{"formula": "V3Zn", "sg": "#223", "xc": "PBEsol", "calculated VBM–CBM gap [eV]": 0.0}
{"formula": "K2O2Zn", "sg": "#72", "xc": "HSE06", "calculated VBM–CBM gap [eV]": 3.7}
{"formula": "Bi2FeGaO6", "sg": "#1", "xc": "r2SCAN+U", "calculated VBM–CBM gap [eV]": 2.5}
{"formula": "O8Se2SrU", "sg": "#2", "xc": "HSE06+D3", "calculated VBM–CBM gap [eV]": 3.9}
{"formula": "AlKTe2", "sg": "#140", "xc": "HSE06", "calculated VBM–CBM gap [eV]": 2.5}
{"formula": "As2Cd", "sg": "#194", "xc": "HSE06", "calculated VBM–CBM gap [eV]": 0.0, "observed": "As2Cd (I4122): band gap 1.0 eV (298 K)"}
{"formula": "Cu2MgSeSiTe3", "sg": "#8", "xc": "HSE06", "calculated VBM–CBM gap [eV]": 1.6}
{"formula": "As2Sn2Zn", "sg": "#166", "xc": "r2SCAN+rVV10", "calculated VBM–CBM gap [eV]": 0.0}
{"formula": "Cu8Rh", "sg": "#139", "xc": "r²SCAN", "calculated VBM–CBM gap [eV]": 0.0}
{"formula": "O19Sr7W4", "sg": "#12", "xc": "HSE06", "calculated VBM–CBM gap [eV]": 4.3}
{"formula": "AsInTe3", "sg": "#14", "xc": "HSE06", "calculated VBM–CBM gap [eV]": 1.1}
{"formula": "TlCuMnS2", "sg": "I-4m2", "xc": "HSE06", "calculated VBM–CBM gap [eV]": 2.1}